First-principles data

r2SCAN run on GaMgLi [No. 63] finished: magnetic moment per atom = 0.0 μ_B/atom
r2SCAN run on TiGaLiO4 [No. 74] finished: magnetic moment per atom = 0.0 μ_B/atom